Within r2SCAN with the RPA's correction, a neutral vacancy on the N sublattice (VN) in wurtzite aluminum nitride (P63mc) is found to have a RPA-corrected vacancy formation energy of the most electronegative element of 6.69 eV.